orthorhombic NbPt2 (001) surface (#71), 4.2 Å slab
functional: GGA-PBEsol
surface energy γ: 2.62 J/m²

hexagonal TaWS2Se2 (#187), Nb atom occupying a Ta lattice site (Nb_Ta), 1 in every 4 substituted
functional: PET-OMAD-S (machine-learned potential)
remark: doubtful: it includes the strain energy of another functional's geometry
substitution energy E_sub: -0.16 eV

monoclinic W2S3Se (#8), freestanding sheet, 1 ML
functional: PBE+D3(BJ)
remark: doubtful
electron affinity χ: 3.90 eV

monoclinic BaLa2ZrO6 (001) surface (#14), 12.0 Å slab
functional: GGA-PBE
remark: doubtful: it includes the strain energy of another functional's geometry
surface energy γ: 0.61 J/m²

orthorhombic Y2Fe3CoB4 (#21)
functional: GGA-PBEsol
volume per atom: 11.8 A^3/atom

trigonal ScAlN2 (#156), Se atom occupying a N lattice site (Se_N) (site 2 of 6), 1 in every 18 substituted
functional: GGA-PBEsol
M_tot per cell: 1 μB
largest on-site spin moment: 0.118 μB

orthorhombic LiBC5 (010) surface (#38), 7.6 Å slab
functional: GGA-PBE
surface energy γ: 3.17 J/m²

trigonal Si4Ge3Sn (#156), Sb atom occupying a Sn lattice site (Sb_Sn), 1 in every 4 substituted
functional: GGA-PBEsol
N(E) within ~0.4 eV of EF: 0.131 states/eV per atom

Pd3Pt5Ge4Si4 (Cm)
functional: GGA-PBE
heat of formation: -0.55 eV atom⁻¹

SbVTe2Se2, freestanding sheet
functional: GGA-PBE
calculated E_gap: 0.00 eV

rhombohedral LuScPCl (11-20) surface (#160), 5.7 Å slab
functional: GGA-PBEsol
N(E) within ~0.2 eV of EF: 0.654 states/eV per atom

cubic aluminum nitride (110) surface (#216), 7.7 Å slab
functional: GGA-PBE
IP: 5.47 eV
measured: AlN (P63mc): ionisation energy 9.5 eV (air-exposed epitaxial film, unchanged after sputter and anneal, synchrotron ARUPS)